Simulation summary

prereaction complex for gas-phase formation of MoO(PH2)Cl3 and HCl from MoOCl4 and PH3 by protonolysis, calculated as a singlet; r2SCAN-D4//ωB97X-D3(BJ) (remark: not checked against measurements); ΔH_298 with respect to the isolated reactants -32.4 kJ mol⁻¹
product complex of the gas-phase protolysis WH2Cp2 + PH3 → WH2(PH2)Cp + CpH, calculated as a singlet; PBE0-D3(BJ)//ωB97X-D3(BJ) (remark: not checked against measurements); ΔH_298 with respect to the isolated reactants 24.6 kJ mol⁻¹
product-side complex on the gas-phase ligand-exchange pathway from GaF3 + GeH4 to GaHF2 + GeH3F, calculated as a singlet; ωB97M-V//ωB97X-D3(BJ) (remark: not checked against measurements); ΔH_298 with respect to the isolated reactants -80.3 kJ mol⁻¹
product complex of the gas-phase abstraction SiH(N(CH3)2)3 + O → Si(N(CH3)2)3 + OH, in the S = 1 spin state; ωB97M-V//ωB97X-D3(BJ) (remark: not checked against measurements); ΔH_298 with respect to the isolated reactants -51.9 kJ mol⁻¹
reactant complex of the gas-phase insertion MoH2(EtCp)2 + SiF2 → MoH(SiHF2)(EtCp)2, calculated as a singlet; PW6B95-D3(BJ)//ωB97X-D3(BJ) (remark: not checked against measurements); ΔH_298 with respect to the isolated reactants -63.7 kJ mol⁻¹
reactant complex of the gas-phase protolysis SnCl2 + CH3CH(CH3)OH → Sn(CH3CH(CH3)O)Cl + HCl, calculated as a singlet; PW6B95-D3(BJ)//ωB97X-D3(BJ) (remark: not checked against measurements); ΔH_298 with respect to the isolated reactants -75.6 kJ mol⁻¹
the product complex of the gas-phase reaction Ti(N(CH3)2)4 + SiH3NHSiH3 → Ti(N(SiH3)2)(N(CH3)2)3 + HN(CH3)2, singlet; second reactant: a molecular model of an imide bridge; surface modeled: silicon nitride; PW6B95-D3(BJ)//ωB97X-D3(BJ) (remark: not checked against measurements); ΔH_298 with respect to the isolated reactants -69.0 kJ mol⁻¹
the product complex of the gas-phase ligand exchange Mo((CH3)3CN)2(N(CH3)2)2 + SiH2Cl2 → MoH((CH3)3CN)2(N(CH3)2) + SiHCl2N(CH3)2, singlet; PW6B95-D3(BJ)//ωB97X-D3(BJ) (remark: not checked against measurements); ΔH_298 with respect to the isolated reactants -65.1 kJ mol⁻¹
product complex of the gas-phase abstraction MoH2(EtCp)2 + OH → MoH(EtCp)2 + H2O, S = 1/2; r2SCAN-D4//ωB97X-D3(BJ) (remark: not checked against measurements); ΔH_298 with respect to the isolated reactants -226.1 kJ mol⁻¹
intermediate species in the vapor-phase ligand exchange of WHCl4 with BH3 producing WH2Cl3 and BH2Cl, doublet, with both the old and the new bonds, off the path; PW6B95-D3(BJ)//ωB97X-D3(BJ) (ωB97X-V for some structures) (remark: not checked against measurements; strong spin-orbit coupling is left out); ΔH_298 with respect to the isolated reactants -93.1 kJ mol⁻¹
the product complex of the gas-phase ligand exchange ScCp3 + AlCl3 → ScCp2Cl + AlCpCl2, singlet; ωB97M-V//ωB97X-D3(BJ) (remark: not checked against measurements); ΔH_298 with respect to the isolated reactants -175.6 kJ mol⁻¹
reactant complex of the gas-phase protolysis Ni(EtCp)2 + N2H4 → Ni(NH2NH)(EtCp) + EtCpH, triplet; EtCpH: 1-ethylcyclopentadiene; PW6B95-D3(BJ)//ωB97X-D3(BJ) (remark: not checked against measurements); ΔH_298 with respect to the isolated reactants -13.1 kJ mol⁻¹
prereaction complex for gas-phase formation of MoH4 and HCl from MoH3Cl and H2 by protonolysis, in the S = 1 spin state; PBE0-D3(BJ)//ωB97X-D3(BJ) (remark: not checked against measurements); ΔH_298 with respect to the isolated reactants -51.2 kJ mol⁻¹
gas-phase B(CH3)3 + GeH2 → CH3B(CH3)GeH2CH3 insertion intermediate, singlet state, after bond formation but before bond cleavage; r2SCAN-D4//ωB97X-D3(BJ) (remark: not checked against measurements); ΔH_298 with respect to the isolated reactants -65.4 kJ mol⁻¹
product complex of the gas-phase protolysis Sc(Me-amd)Cp2 + HCl → ScCp2Cl + HMe-amd, singlet; HMe-amd: N,N'-dimethylacetamidine, Me-amd: N,N'-dimethylacetamidinate; r2SCAN-D4//ωB97X-D3(BJ) (remark: not checked against measurements); ΔH_298 with respect to the isolated reactants -136.1 kJ mol⁻¹
the reactant complex of the gas-phase oxidative addition Ru(C2H5)Cp(CO) + PH3 → RuH(C2H5)(PH2)Cp(CO), singlet; r2SCAN-D4//ωB97X-D3(BJ) (remark: not checked against measurements); ΔH_298 with respect to the isolated reactants -116.1 kJ mol⁻¹